DFT results

TiFeCoSn [F-43m] by DFT-r2SCAN => volume-specific absorption cross-section σ_abs/V of a small sphere in H₂O (400–700 nm) 9.9 μm²/μm³, volume-specific absorption cross-section σ_abs/V of a small sphere in H₂O (700–1350 nm) 5.2 μm²/μm³